When TiMn2Sb (space group Fm-3m) is calculated with PBEsol+SOC, the electronic density of states near the Fermi level (within about 0.2 eV) is 0.738 states/eV per atom, the maximum site-projected spin moment is 0.600 μB and the maximum absolute local orbital moment is 0.018 μB.
We ran r2SCAN on the (010) surface of PtSeTe (space group P21/m) (7.8 Å film) (remark: doubtful: it includes the strain energy of another functional's geometry) and found that its specific surface energy is 0.9 J m⁻².
When a neutral Se-on-W antisite (site 3 of 3) in ordered WSe0.5Te1.5 (space group P-6m2) (48-atom cell) is calculated with HSE06, the computed E_gap (HOMO-LUMO) is 0.000 eV.
When ScPb2BiO6 (space group P2_1/c) is calculated with HSE06, the computed largest gap near E_F is 2.314 eV and the computed E_gap (HOMO-LUMO) is 2.314 eV.
We ran BLYP on a neutral In-on-Sc antisite in ScInAl (space group P-6m2) (36-atom cell, from the pure elements) (remark: doubtful: it includes the strain energy of another functional's geometry) and found that its E_f is 2.1 eV.
We ran PBEsol on SnZrO3 (space group P4mm) and found that its cell parameter a is 4.066 Å, its unit-cell parameter c is 4.309 Å, its calculated density is 6.013 g/cm³ and its ⟨d_NN⟩ is 2.097 Å.
When Mg5In2Ga (space group I4/mmm) is calculated with r2SCAN, the formation energy is -0.1 eV/atom.
When a neutral Ni-on-Sc antisite in ScPtPdNi (space group Pmmm) (32-atom cell) is calculated with PBEsol, the electronic density of states near the Fermi level (within about 0.4 eV) is 0.936 states/eV per atom, the spin polarization ratio near the Fermi energy is -24.12 %, the total magnetic moment per cell is 4.394 μB and the maximum site-projected spin moment is 0.732 μB.
We ran rev-vdW-DF2 on Re replacing vanadium in B2 VRu (1 in 16) and found that its electronic density of states near the Fermi level (within about 0.4 eV) is 1.283 states/eV per atom.
When Mg2Zn3S3Te2(11-20) (space group R3m) (4.1 Å film) is calculated with HSEsol, the computed smallest valence-to-conduction band gap at the same k-point is 3.864 eV.
When Co4Al5Si (space group C2/m) is calculated with PBEsol, the θ_D^el is 577.8 K.
When RaAg2SiSe4(001) (space group I222) (8.4 Å film) is calculated with HSE06, the specific surface energy is 0.3 J m⁻².
When Co replacing Si in Ir2Si (space group Pnma) (1 in 8) is calculated with r2SCAN, the substitution energy E_sub is 2.1 eV.
When SrMg2PtSi(100) (space group I4mm) (8.8 Å film) is calculated with SCAN+rVV10, the vacuum work function is 3.5 eV.
We ran optPBE-vdW on Pb3Sn2SSe4(100) (space group I4/mmm) (6.4 Å film) (remark: doubtful) and found that its vacuum work function is 4.2 eV.
We ran HSE06 on Au substituting for Ge in chalcopyrite CdGeAs2 (space group I-42d) (1 in 8) (remark: doubtful: it includes the strain energy of another functional's geometry) and found that its substitution energy E_sub is 2.2 eV.
We ran r2SCAN on Sr substituting for Cd in rock-salt CdS (space group Fm-3m) (1 in 16) and found that its substitution energy E_sub is -3.2 eV.
We ran PBEsol on MnCu2Zn6(010) (space group C2/m) (3.8 Å film) (remark: not the ground state) and found that its ⟨d_NN⟩ is 2.542 Å, its separation of the film's two opposite outermost atomic planes is 2.173 Å and its min. internuclear distance is 2.507 Å.
We ran PBEsol on Pd replacing Au (next to 6 Al) in Sr2Au5Al5 (space group Pmmm) (1 in 10) and found that its substitution energy E_sub is -0.4 eV.
When N substituting for C (site 2 of 2) in TiMoC (space group R3m) (1 in 8) is calculated with HSE12, the electronic density of states near the Fermi level (within about 0.4 eV) is 0.385 states/eV per atom.
When a neutral Li interstitial in monoclinic Lu2O3 (space group C2/m) (30-atom cell) is calculated with r2SCAN, the maximum host-atom displacement Δr_max is 0.166 Å.
We ran r2SCAN on FeRh2Al3(110) (space group P4/mmm) (8.3 Å film) (remark: doubtful: it includes the strain energy of another functional's geometry) and found that its specific surface energy is 2.1 J m⁻².
When In replacing Si in Mn2Ni3Si (space group P6_3/mmc) (1 in 6) is calculated with r2SCAN, the electronic density of states near the Fermi level (within about 0.4 eV) is 0.478 states/eV per atom, the spin polarization ratio near the Fermi energy is -12.59 %, the total magnetic moment per cell is 53.15 μB and the maximum site-projected spin moment is 3.993 μB.
We ran HSE06+D3(BJ) on Co replacing Ni in O1-nickel dioxide (1 in 9) and found that its computed largest gap near E_F is 2.097 eV, its computed E_gap (HOMO-LUMO) is 2.097 eV, its total magnetic moment per cell is 1 μB and its maximum site-projected spin moment is 1.074 μB.